DFT (r2SCAN) predicts that RhCo₃Ag₂ (space group Amm2) has a formation energy of 0.32 eV per atom.